Crystal & Case & Theory & Remark & NQCC C_Q for ¹⁷O [MHz] \\
\hline
amorphous InGaZnO4 (cooled at 270 K/ps) & O atom (bonded to 3 In and 2 Zn at 2.08 to 2.43 Å), defect-free, quenched sample 7 & HSE06 on r2SCAN geometries & such values missed their lab check; a learned potential made the glass & 1.84 \\